Within r2SCAN meta-GGA, KMoO3 [Pm-3m] (remark: the magnetic order is undecided) is found to have a largest atomic moment of 0.08 μB, a magnetisation of 0.03 T, a size of the spin polarisation at Fermi level of 4 % and a lead of parallel spins over the best other order of 0.0 meV per magnetic atom. Within r2SCAN meta-GGA, KPdF<sub>3</sub> [R-3c, rhombohedral] is found to have a largest atomic moment of 1.24 μB, a magnetisation of 0.00 T and a lead of parallel spins over the best other order of -397 meV per magnetic atom. Within r2SCAN meta-GGA, rock-salt europium monosulfide is found to have a largest atomic moment of 6.79 μB, a magnetisation of 1.61 T, a size of the spin polarisation at Fermi level of 87 % and a lead of parallel spins over the best other order of 27 meV per magnetic atom. In the lab, it shows a saturation magnetisation of 1.53 T (extrapolated to 0 K).